DFT results

Ti$_4$AlCNO (Imm2, orthorhombic)
functional: r2SCAN+rVV10
remark: doubtful: it includes the strain energy of another functional's geometry
ΔH$_f$: -1.68 eV/atom

gamma2-Mn$_5$Al$_8$ (R3m, rhombohedral)
functional: r2SCAN+rVV10
remark: doubtful: it includes the strain energy of another functional's geometry
ΔH$_f$: -0.18 eV/atom
lab value: formation enthalpy = -40.8 kcal/mol (298 K)

Al$_2$Se$_3$ (P3m1, trigonal), sheet, 1-layer
functional: DFT-LDA
ΔH$_f$: -0.80 eV/atom

RuNi3Al4 (P4/mmm)
functional: GGA-PBEsol
ΔH$_f$: -0.67 eV/atom

ScTaCo$_2$Bi$_2$ (Pmn2$_1$, orthorhombic)
functional: MACE-MPA-0 (machine-learned potential)
ΔH$_f$: -0.18 eV/atom

Hf$_3$NbN$_4$ (R$\bar{3}$m, rhombohedral)
functional: PET-OMat-S (machine-learned potential)
ΔH$_f$: -1.61 eV/atom

Sb$_2$ScAlO$_6$ (R3m, rhombohedral)
functional: DFT-LDA
remark: doubtful: it includes the strain energy of another functional's geometry
ΔH$_f$: -2.54 eV/atom

AgCu$_2$AuSn$_2$ (Cmcm, orthorhombic)
functional: r2SCAN+SOC
remark: doubtful: it includes the strain energy of another functional's geometry
ΔH$_f$: 0.01 eV/atom